DFT results

- tetragonal ZnAu2Y3(110) (P4/mmm), slab thickness = 7.5 Å: r2SCAN+SOC (remark: doubtful) electronic DOS in a window of about ±0.2 eV centered on the Fermi energy 0.898 states/eV per atom
- rhombohedral CBiO3 (R-3m), ultrathin sheet, 1 monolayer: HSE06+D3 computed energy gap 3.30 eV
- orthorhombic Ca3SiO (Imma): vdW-DF3-opt1 computed E_gap (HOMO-LUMO) 0.000 eV
- rhombohedral BeCs4P2(11-20) (R-3m), slab thickness = 9.0 Å: hybrid DFT (HSE06) IP 2.52 eV
- tetragonal CuAg3(100) (P4/nmm), slab thickness = 8.5 Å: hybrid DFT (HSE06) (remark: doubtful: it includes the strain energy of another functional's geometry) surface energy σ 0.99 J/m2
- tetragonal AuBa2(100) (I4/mcm), slab thickness = 11.8 Å: hybrid DFT (HSE06) computed energy gap 0.00 eV
- rhombohedral Y8CTe3S3 (R-3m), neutral Y vacancy defect (3-fold site), 30-atom supercell, referenced to the pure elements: MACE-MPA-0 (machine-learned potential) E_form 1.57 eV
- tetragonal GaPdRhBa2 (P4/nmm), Ba-site Rb (10-fold site), dopant: Rb, 12.5%: HISS electronic DOS in a window of about ±0.4 eV centered on the Fermi energy 0.377 states/eV per atom
- MnFe5Ni (R3m): MEAM (force field) bulk modulus B0 169 GPa
- NaCd2InS4 (I-42m), (100) surface, 15.1 Å film: MS1 IP 6.00 eV
- tetragonal Ga2BaGe2 (I4/mmm): DFT (PBEsol) electronic DOS in a window of about ±0.2 eV centered on the Fermi energy 0.381 states/eV per atom, stiffness matrix element C11 56.20 GPa, stiffness matrix element C12 56.48 GPa, stiffness matrix element C13 43.25 GPa, stiffness matrix element C33 63.17 GPa, stiffness matrix element C44 9.40 GPa
- B1 AmP(001), slab thickness = 14.0 Å: DFT (PBEsol) (remark: doubtful) electronic DOS in a window of about ±0.2 eV centered on the Fermi energy 1.524 states/eV per atom